Calculated properties

Crystal & Space group & System & Method & Directionally averaged tensile surface stress [N/m] \\
\hline
CaLaPdAu & Amm2 & (100)-oriented surface, a half-occupied layer of CaPd termination above LaAu & r²SCAN & 0.6 \\
AuCu3-type ScIn3 & Pm-3m & (111) surface, ending in ScIn3 over ScIn3 & r²SCAN & 2.5 \\
BaZnSi & P63/mmc & (10-12)-oriented surface, ZnSi termination above 2 Ba & r²SCAN & 0.3 \\
SrCaGa2N2 & P4mm & (110)-oriented surface, SrCaGa2N2 termination above SrCaGa2N2 & r²SCAN & 1.3 \\
Bi2O2(SO4) & C2/c & (110)-oriented surface, Bi termination above Bi and 5 O & r²SCAN & 0.2 \\
Bi6ZrO12 & R-3 & (10-11)-oriented surface, O termination above BiO & r²SCAN & -1.8 \\
Ni3Sn & Pmmn & (100)-oriented surface, Ni3Sn termination above Ni3Sn & r²SCAN & 3.7 \\
C10H8CoN6O4S2 & P-1 & (011)-oriented surface, a half-occupied layer of S termination above a half-occupied layer of CN, a half-occupied layer of Co, a half-occupied layer of CN, a half-occupied layer of S and HO & r²SCAN+rVV10 & 0.0 \\
HfZr3N & Pmn21 & (010)-oriented surface, HfZr termination above 2 Zr & r²SCAN & 0.8 \\
HfPtAl & P-62c & (10-10)-oriented surface, Hf termination above Hf and 2 Pt & r²SCAN & 1.9 \\
weberite-type La3NbO7 & Pnma & (100)-oriented surface, a half-occupied layer of O termination above LaNb, a half-occupied layer of O, La4O6 and 4 O & r²SCAN & 0.7 \\
Yb2Ge & Pnma & (210)-oriented surface, Ge termination above Yb & r²SCAN & 0.6 \\
LaZnPO & P4/nmm & (101)-oriented surface, La termination above ZnO & r²SCAN & 0.7 \\
Na2OsO4 & P-62m & (10-10)-oriented surface, O termination above O and NaOs & r²SCAN & 0.6 \\
D1a WNi4 & - & (101)-oriented surface, Ni termination above Ni and W & r²SCAN & 2.4 \\
verbeekite (PdSe2) & - & (110)-oriented surface, a half-occupied layer of Pd termination above Se & r²SCAN & -0.6 \\